First-principles data

WC run on V4GaGe in P4/mmm, +2% biaxial strain in the (001) plane, other dimensions held finished: electronic DOS in a window of about ±0.2 eV centered on the Fermi energy = 0.835 states/eV per atom